Calculated properties

InPd$_6$Au (P4/mmm, tetragonal); SevenNet-0 (machine-learned potential); volume per atom: 16.4 Å3/atom
PbCd$_6$HgSe$_8$ (Pm, monoclinic), (001)-plane biaxial strain: +1.5%; PBEsol; volume per atom: 29.9 Å3/atom